Simulation summary

trigonal W2AlKO8 in P-3m1, trigonal by DFT-r2SCAN → electronic band gap at the r2SCAN level without SOC 5.20 eV
orthorhombic K3NO4 in Pnma, orthorhombic by DFT-r2SCAN → electronic band gap at the r2SCAN level without SOC 4.47 eV
LuSI in Pmmn by DFT-r2SCAN → electronic band gap at the r2SCAN level without SOC 2.86 eV
monoclinic LaSe2F in C2/m, monoclinic by DFT-r2SCAN → electronic band gap at the r2SCAN level without SOC 0.58 eV